Calculated properties

WC run on Cd2MgAs2 in P-3m1, #164 finished: softest optical mode frequency at q = 0 (negative if unstable) = 70.30 1/cm